First-principles data

Formula  Symmetry  Case  Functional  Remark  Result
gas-phase dissociative ionization e⁻ + TiCl3(OSiMe3) → TiCl3⁺ + OSiMe3 + 2 e⁻  -  -  B2GP-PLYP-D3(BJ)//ωB97X-D3(BJ)  not checked against measurements  thermochemical threshold energy at 0 K 13.87 eV
Rh(CH2CHCCH2)* → Rh* + CH2CHCCH2* on the Rh(111) surface  -  -  harmonic transition-state theory on optB88-vdW//rev-vdW-DF2  the same calculation in rev-vdW-DF2 missed its lab check on barriers; the saddle has no imaginary mode on a rigid slab  log10 of the forward rate constant in s⁻¹ (200 °C) 9.2; log10 of the forward rate constant in s⁻¹ (300 °C) 9.8; log10 of the forward rate constant in s⁻¹ (400 °C) 10.2; log10 of the backward rate constant in s⁻¹ (300 °C, per site at unit coverages) 11.7
gaseous MoCl3(NEtMe)⁺  -  cation of: trichloro(ethylmethylamido)molybdenum  ωB97M-V//ωB97X-D3(BJ)  -  ground-state spin multiplicity 2
baddeleyite-type hafnium(IV) oxide  -  interstitial Ni atom, charge +1, spin 1/2, about Ci symmetry, nucleus: Hf with 7 O at 2.03 to 2.28 Å, 4.72 Å from the atom with the most spin, mean of 2 alike  HSE06  hardly checked against measurements for such a metal; the isotropic part lacks core polarization  isotropic ¹⁷⁷Hf hyperfine coupling a -1.17 MHz; axial ¹⁷⁷Hf hyperfine coupling b (A∥ = a + 2b) -0.01 MHz
gaseous SnMe3Br  -  name: bromotrimethyltin  ωB97M-V//ωB97X-D3(BJ)  not checked against measurements  vertical ionization energy 9.65 eV; adiabatic ionization energy 9.10 eV; adiabatic electron affinity 0.32 eV; anion vertical detachment energy 1.98 eV
InGaZnO4 (amorphous)  -  Zn atom (bonded to 5 O; 2.56 Å from the defect) at interstitial H (charge +1; as a hydroxyl; nearest metals Zn at 2.3 Å, In at 2.5 Å, Zn at 2.6 Å, Ga at 2.6 Å and Zn at 2.8 Å)  LAK on r2SCAN geometries  such values missed their lab check; a learned potential made the glass  quadrupole coupling C_Q of ⁶⁷Zn -13.1 MHz
Ni adatom on a free-standing 1T-SnS2 monolayer containing a single top-layer S vacancy  -  at its energetically most favourable site  r2SCAN+rVV10  -  height above the sheet's mid-plane -0.69 Å; Bader charge of Ni 0.12 e; Hirshfeld moment of Ni 0.00 μB; net spin moment 0 μB; shortest Ni-S distance 2.33 Å; shortest Ni-Sn distance 2.41 Å
*SiH3 → *SiH2 + *H over Cu(111)  -  -  optB88-vdW//rev-vdW-DF2  not checked against measurements  reaction energy (each species adsorbed separately) 0.18 eV
α-quartz silicon(IV) oxide  -  Se at the O position, μ_tot(q = +2) = 2 μB, μ_tot(q = +1) = 1 μB, q = +2 in a metastable atomic configuration  HISS  such values missed their lab check  relaxation energy (charge +2, from the geometry of charge +1) 2.59 eV; relaxation energy (charge +1, from the geometry of charge +2) 1.74 eV
surface reaction CCCHCC(a) → CHCC(a) + C2(a) on (Sc,Si)-terminated ScSi(010) in the c < a < b axis convention  -  -  rev-vdW-DF2  this method missed its lab check  activation barrier from the adsorbed reactant 1.14 eV
otherwise H-covered Si(001)-2×1, strained by +1.5% in its plane  -  reaction Cl* + H* → HCl(g) (recombinative desorption; both atoms leave one Si atom) with both atoms from the first of two neighbouring top atoms that aren't dimerised (SiH-Cl and SiH-H), 2.44 nm² cell  r2SCAN+rVV10  -  zero-point correction to the activation barrier -0.11 eV; zero-point correction to the reaction energy (to the separated products) -0.08 eV
one Cr atom on free-standing monolayer 1H-MoTe2 with O in place of one Te of the upper face  -  at the transition state for passing through  r2SCAN+rVV10  -  deformation energy of the sheet 2.90 eV
gallium mononitride  -  Sc at the Ga position complexed with a vacancy on the Ga sublattice, M_tot = 2 μ_B at q = -1, M_tot = 1 μ_B at q = -2  r2SCAN  this method missed its lab check  transition level above valence band (-1/-2) 1.32 eV; transition level below conduction band (-1/-2) 1.04 eV
amorphous In-Zn oxide (In:Zn = 1:1)  -  O atom (bonded to 3 In and 1 Zn; 3.21 Å from the defect) at an O vacancy (charge +2; the missing O was bonded to 4 In; nearest metals In at 2.1 Å, In at 2.3 Å, In at 2.3 Å, In at 2.6 Å and Zn at 3.0 Å)  r2SCAN  such values missed their lab check; a learned potential made the glass; the sign means little, as η is near 1  quadrupole coupling C_Q of ¹⁷O -1.78 MHz; field-gradient asymmetry η 0.98
titanium replacing one aluminum atom in the outermost layer of the (110) surface of IrAl terminated by aluminum and iridium  -  -  RPBE on rescaled rev-vdW-DF2 geometries  the same calculation in rev-vdW-DF2 missed its lab check on pure metals  substitution energy (Ti taken from solid Ti, Al returned to solid Al) 0.02 eV; segregation energy (from the like site 4.4 Å deep, negative if this site is favored) 0.01 eV
single Au atom on suspended single-layer InSe with one V_Se in the top face  -  transition-state structure for through-plane migration across the sheet  r2SCAN+rVV10  -  height above the sheet's mid-plane -3.95 Å; Bader charge of Au -0.08 e; Hirshfeld moment of Au 0.28 μB; net spin moment 1 μB; shortest Au-Se distance 2.52 Å; shortest Au-In distance 2.84 Å
amorphous Ga-Zn-O with Ga:Zn = 5:1  -  Ga atom (bonded to 4 O; to 5 O without the defect; 3.69 Å from the defect) at an O vacancy (charge +2; the missing O was bonded to 3 Ga and 1 Zn; nearest metals Ga at 1.9 Å, Zn at 2.4 Å, Ga at 2.4 Å, Ga at 2.5 Å and Ga at 3.2 Å)  HSE06 on r2SCAN geometries  such values missed their lab check; a learned potential made the glass  quadrupole coupling C_Q of ⁷¹Ga -16.4 MHz
wurtzite AlN with Zn on 16.7% of the cation sites and Zr on 16.7% of the cation sites  -  stress-free, one quasi-random Al32Zn8Zr8N48 cell  r2SCAN+rVV10  -  mean Born effective charge of N (perpendicular to c) -2.72 e; mean Born effective charge of N (along c) -2.89 e
isolated slab of 3 cation layers cleaved from bulk Fm-3m fluorite CeO2 parallel to (100)  -  clean surface  r2SCAN+rVV10  not checked against measurements  mean bond length in cation layer 1 (counted from the surface, mean of both faces) 2.227 Å; mean bond length in cation layer 2 (counted from the surface, mean of both faces) 2.305 Å
bixbyite diindium trioxide  #206  interstitial Mn atom, in the most stable geometry along its diffusion pathway  PBEsol  depends on the cell's size; a rival form or path lies close; not checked against measurements  relaxation volume (charge +3, Fermi level at the valence band top) 13.1 Å³; relaxation volume (charge +3, Fermi level at the conduction band bottom) 29.1 Å³
rhombohedral YOF  R-3m  interstitial Mo  HSE06  this charge state isn't settled  distance from the Mo atom to its nearest neighbour, O (charge +6) 1.91 Å; distance from the Mo atom to its nearest neighbour, O (charge +5) 1.88 Å; distance from the Mo atom to its nearest neighbour, O (charge +4) 2.05 Å; distance from the Mo atom to its nearest neighbour, O (charge +3) 2.18 Å; distance from the Mo atom to its nearest neighbour, O (charge +2) 2.23 Å; distance from the Mo atom to its nearest neighbour, O (charge +1) 2.24 Å
gaseous PClBr2  -  name: dibromochlorophosphine  B2GP-PLYP-D3(BJ)//ωB97X-D3(BJ)  not checked against measurements  adiabatic ionization energy 9.39 eV; vertical electron affinity 0.15 eV; adiabatic electron affinity 1.65 eV; anion vertical detachment energy 3.63 eV
amorphous In-Ga-Zn-O (In:Ga:Zn = 2:2:1)  -  O atom (bonded to 1 In and 2 Ga; 3.14 Å from the defect) at interstitial H (charge +1; as a hydroxyl; nearest metals Zn at 2.4 Å, In at 2.4 Å, Zn at 2.6 Å, Ga at 2.7 Å and Zn at 2.9 Å)  r2SCAN  such values missed their lab check; a learned potential made the glass  quadrupole coupling C_Q of ¹⁷O 6.01 MHz; field-gradient asymmetry η 0.39
monoclinic IrBi2  #14  relaxed using the r2SCAN functional, b the shortest axis and c the longest  LAK + Boltzmann transport with a constant mean free path  not checked against measurements; without dispersion, so weakly bound layers or chains may lie too far apart; its Fermi surface is small, so slight doping could change this greatly  transverse orbital magnetoresistance Δρ/ρ (averaged over three axes, with field times mean free path at 100 T nm) 5.1 %; transverse orbital magnetoresistance Δρ/ρ (averaged over three axes, with field times mean free path at 1000 T nm) 230 %; longitudinal orbital magnetoresistance Δρ/ρ (averaged over three axes, with field times mean free path at 100 T nm) 1.5 %; longitudinal orbital magnetoresistance Δρ/ρ (averaged over three axes, with field times mean free path at 1000 T nm) 20 %